Computed values

compound; symmetry; system; functional; remark; result
polar orthorhombic (Pca21) ZrO2 with Sc on 3.12% of the cation sites and H on 1.56% of the anion sites; -; stress-free boundary conditions, one quasirandom Zr31ScO63H simulation cell, whole-cell polarization switching that swaps polar and spacer layers; PBEsol; "the same calculation in r2SCAN+rVV10 missed its lab check; another path to the same state is lower; real films switch at far lower fields"; "intrinsic Ec from the steepest slope of the path (forward) 17.6 MV/cm; homogeneous-switching coercive field from the path's steepest slope, backward 15.1 MV/cm"
rhodium (Rh); Fm-3m; (111) cleavage through a layer of substitutional S on Rh sites, sulfur sheet concentration 4.0/nm², equivalent to 1 in every 4 primitive planar cells, neutral supercell, split at an interlayer distance of 2.19 Å; RPBE on rescaled r2SCAN geometries; "the same calculation in r2SCAN missed its lab check; may be of another magnetic state"; "change in relaxed cleavage energy per sulfur atom (energy of segregation from the crystal to the cleaved surface, negative means embrittlement) -1.55 eV; relative change in relaxed work of separation with respect to the pure crystal -26.5 %"
amorphous In-Ga-O with In:Ga = 1:1; -; "O atom (bonded to 2 In and 1 Ga; 2.87 Å from the defect) at an O vacancy (charge +2; the missing O was bonded to 2 In and 1 Ga; nearest metals In at 2.3 Å, In at 2.4 Å, Ga at 3.3 Å, In at 3.4 Å and In at 3.6 Å)"; LAK on r2SCAN geometries; "such values missed their lab check; a learned potential made the glass"; nuclear quadrupole coupling constant C_Q of ¹⁷O 6.03 MHz
sinoite (disilicon dinitride oxide); -; complex formed by C incorporated on the N sublattice and an O antisite on the N site, charge +1, spin 1/2, about C1 symmetry, nucleus: O with 2 Si at 1.62 Å, 2.82 Å from the atom with the most spin; PBEsol on HSE06 geometries; -; "¹⁷O A_iso -3.57 MHz; electron–nuclear dipolar coupling constant T for ¹⁷O (A∥ = A_iso + 2T) -4.22 MHz; e²qQ/h for ¹⁷O -4.84 MHz; ∫(ρ↑ − ρ↓) dV over the atom's Voronoi cell 0.026 electrons"
MoCl4* + H* → MoCl3* + HCl* on Si-terminated Mo3Si(110) with a H precoverage of 14.8 per nm²; -; surface cell area 1.35 nm²; r2SCAN+rVV10//rev-vdW-DF2; "the same calculation in rev-vdW-DF2 missed its lab check on clean surfaces' barriers; the layer rearranges into a higher form than its reference, and a lower one may exist; the clean surface's value is doubtful; the barrier may be too low, as DFT didn't follow the whole path; only an estimate, as no saddle converged"; transition-state energy relative to that on the clean surface, both referenced to the gas phase 1.76 eV
reaction Mo(PhEt)* + O* → Mo(cyclo[C(CHCH3)CHCHCHCHCH])* + OH* on Mo(321); -; PhEt: ethylbenzene; harmonic transition-state theory on RPBE//rev-vdW-DF2; an adsorbate's ring lies on the surface, and has nearly left its metal; "log10 of the forward rate constant in s⁻¹ at 200 °C, per site at unit coverages -4.6; log10 of the forward rate constant in s⁻¹ at 300 °C, per site at unit coverages -1.5; log10 of the forward rate constant in s⁻¹ at 400 °C, per site at unit coverages 0.7"
S-substituted monoclinic HfO2(-111) (5.3 S/nm² on O sites, starting from the bare surface); -; recoil ejection of HfS3 from the surface, single trajectory, E_recoil = 17.5 eV, HfS3 with its bridging ligands kicked collectively along the outward normal, 3 Hf–O + 5 S–Hf bonds to the surface, Hf depth 1.44 Å below the top atom, cell area 1.31 nm², 0 K, leaving fragment = kicked atoms + ligands still attached − any lost; r2SCAN molecular dynamics; -; "greatest force pulling the departing fragment back 8.76 eV/Å; Δz of the departing fragment at the maximum restoring force 0.69 Å"
wurtzite aluminum nitride; -; complex formed by Ge incorporated on the Al sublattice and a N vacancy defect, N↑ − N↓ equivalent to 0 μB at q = +2 and 1 μB at q = +1; HSE06; such energies were too low in their lab check; "vertical optical emission energy, conduction band to defect, charge +2 before capture 1.56 eV; vertical optical transition energy for electron ionization at q = +1 3.52 eV; vertical transition energy for radiative hole capture, initial charge state +1 2.07 eV; vertical optical transition energy for hole ionization at q = +2 4.04 eV"
gas-phase dissociative ionization e⁻ + SbMe2(tBu) → SbMe2⁺ + tBu + 2 e⁻; -; -; PBE0-D3(BJ)//ωB97X-D3(BJ); not checked against measurements; thermodynamic threshold (T = 0 K) 9.55 eV
beta-silicon carbide; -; complex formed by a C antisite on the Si site and N incorporated on the C sublattice, 3C polytype, charge 0, spin 1/2, about C3v symmetry, nucleus: C with 4 Si at 1.87 to 1.89 Å, 3.55 Å from the atom with the most spin, mean of 3 alike; HSE06; -; "carbon-13 contact hyperfine coupling 8.97 MHz; axial component b of the carbon-13 hyperfine tensor (A∥ = a + 2b) 0.22 MHz; ∫(ρ↑ − ρ↓) dV over the atom's Voronoi cell 0.001 electrons; local s-channel spin population (PAW-sphere projection) 0.001 electrons"
N vacancy with added F near the interface of Si3N4 on the polar faces of GaN; -; depth 1.4 Å in a-Si3N4 from interface 2 with the N face (000-1) of GaN; HISS; "one site in one model; not checked against measurements"; "fluorine binding energy (positive when bound, relative to the free atom) for a charge-conserving reaction at q = 0 6.07 eV; energy gain upon attaching an isolated fluorine atom with the electron chemical potential at the VBM of GaN 6.79 eV; F binding energy relative to the gas-phase atom (positive when bound, EF midway between the VBM and CBM of GaN) 4.77 eV; Eb vs. free F atom (EF = Ec of GaN, > 0 if bound) 4.60 eV"
adsorbate-free W (110) facet; -; "Cl atom (in Cl3Si; bonded to Si) of the adsorbed product of the step SiCl4 → SiCl3* + Cl*, coverage = 0.88/nm2"; r2SCAN on r2SCAN+rVV10 geometries; the product may have lower forms; ground-state Bader charge of Cl -0.74 e
(101)-oriented alpha-cristobalite SiO2 with 4.9 Q3 Si-OH surface sites per nm²; -; "band of the O-H stretch of hydrogen-bonded OH bonded to Si (the lower in wavenumber of 2 such; one mode per cell) at the reacting site after the step O-H* + SiMe3(NC4H8) → O-SiMe2(NC4H8)* + CH4, cell area 1.6 nm²"; r2SCAN+rVV10; "such values missed their lab check in r2SCAN+rVV10; the product may have lower forms"; "harmonic vibrational wavenumber ν̃ 2354 cm⁻¹; harmonic vibrational frequency upon H-to-D isotopic substitution 1740 cm⁻¹"
rock salt Zn0.67Mg0.33O with Se on 4.17% of the anion sites; -; fully relaxed Zn32Mg16O46Se2 supercell, one special quasi-random structure; LDA; not checked against measurements; lattice parameter a 4.253 Å
bare, unpassivated (-111) surface of the monoclinic polymorph of ZrO2; -; C atom (bonded to 2 C and 2 Co) of intact adsorbed dicobalt hexacarbonyl tert-butylacetylene, coverage = 0.75/nm2; HSE06 ΔSCF on r2SCAN+rVV10 geometries; "its lab check passed, but had no case like this; at best metastable, as a reacted form is lower; less sure, as electrons probably drifted into a level that the hole pulls down"; EB(C 1s) (adsorbate-free surface E_vac = 0, calibrated to one experimental line) 289.00 eV
Ga2O3 with an amorphous structure; -; "Ga atom (bonded to 5 O; 3.77 Å from the defect) at an O vacancy holding one H (charge -1; as H on metal; the missing O was bonded to 3 Ga; nearest metals Ga at 1.4 Å, Ga at 1.5 Å, Ga at 2.6 Å, Ga at 2.8 Å and Ga at 3.4 Å)"; LAK on r2SCAN geometries; "such values missed their lab check; a learned potential made the glass; the structure isn't a minimum in HSE06; metals trap two of the electrons"; ⁷¹Ga NMR quadrupolar coupling parameter C_Q 19.5 MHz
bare GaAs(110); -; etch step ClF3(g) → ClF (on 1 As) + 2 F (each on 1 Ga) (ClF3 breaking its Cl-F bond), 1.35 nm² cell; RPBE//r2SCAN+rVV10; "not checked against measurements; a lower product lies off this path"; product energy relative to the separated reactants -3.19 eV
N2H4 adsorbed on bare hexagonal La2O3(0001); -; coverage 0.83 per nm², intact; RPBE-D3//r2SCAN+rVV10; -; adsorption energy, defined as E(adsorbate/surface) − E(surface) − E(free adsorbate) -0.74 eV
zircon-type ZrSiO4; -; complex formed by Al incorporated on the Si sublattice and Y incorporated on the Zr sublattice, charge -1, spin 1/2, about Cs symmetry, nucleus: O with 1 Al at 1.80 Å, 1 Zr at 2.28 Å and 1 Y at 2.30 Å, with the most spin; r2SCAN on HSE06 geometries; -; "e²qQ/h for ¹⁷O -13.0 MHz; ∫(ρ↑ − ρ↓) dV over the atom's Voronoi cell 0.749 electrons"
reaction AlH3(N(CH3)3)* → AlH3* + N(CH3)3* on Al-terminated RuAl(100) precovered with 1.9 chd per nm²; -; 1.61 nm² cell, chd: 1,3-cyclohexadiene; harmonic transition-state theory on optB88-vdW//rev-vdW-DF2; "the same calculation in rev-vdW-DF2 missed its lab check on clean surfaces' barriers; only an estimate, as no saddle converged; may be too fast, as any rise to the separated fragments isn't counted"; "log10 kf(200 °C) in s⁻¹ 4.4; log10 kf(300 °C) in s⁻¹ 6.2; log10 kf(400 °C) in s⁻¹ 7.4; log10 of the reactive sticking coefficient at 300 °C, neglecting site blocking by the layer 0.0"
surface step AlH(CH3)2I* + Cu* → AlH(CH3)I* + Cu(CH3)* on the Al/Cu-terminated (101) surface of θ-CuAl2; -; -; harmonic transition-state theory on RPBE//rev-vdW-DF2; "the barrier may be far too high, as the path may not begin at the reactant's lowest pose; only an estimate, as no saddle converged; further bonds break past the saddle"; log10 of the reverse rate coefficient in s⁻¹ per surface site at 300 °C, for unit coverages of the reacting species 5.5
amorphous In-Zn-O with In:Zn = 1:2; -; "In atom (neighbours O at 2.06, 2.10, 2.12, 2.18 and 2.23 Å; nearest metal Zn at 3.11 Å; 2.41 Å from the defect) at an O vacancy holding one H (charge 0; as H on metal; the missing O was bonded to 1 In and 3 Zn; nearest metals Zn at 2.0 Å, Zn at 2.3 Å, Zn at 2.3 Å, In at 2.4 Å and Zn at 2.7 Å)"; LAK on r2SCAN geometries; "a learned potential made the glass; it may ionize in a larger cell; this form is never the stable one in HSE06"; "l = 0 component of the spin population in the atom's PAW augmentation sphere 0.000 electrons; p contribution to the atom's net spin in its projector augmented-wave (PAW) sphere -0.001 electrons; nd↑ − nd↓ in the atom's PAW sphere 0.002 electrons"
amorphous In-Ga-O with In:Ga = 2:1; -; "O atom (bonded to 1 In and 2 Ga; to 2 In and 2 Ga without the defect; 3.35 Å from the defect) at an O vacancy with one H 2.6 Å away (charge -1; as H on metal; the missing O was bonded to 3 In and 1 Ga; the metals nearest to the vacant site are In at 1.7 Å, Ga at 2.2 Å, In at 2.2 Å, Ga at 2.5 Å and Ga at 3.5 Å)"; HSE06 on r2SCAN geometries; "such values missed their lab check; a learned potential made the glass; metals trap two of the electrons, and in HSE06 such forms are almost never as stable as charge +1"; nuclear quadrupole coupling constant C_Q of ¹⁷O 5.13 MHz
niobium nitride (NbN); P-6m2; vacancy-mediated Ta diffusion, substituting for Nb, as a complex with a vacant Nb site; r2SCAN; this method missed its lab check; activation energy of diffusion at a fixed vacancy concentration 3.15 eV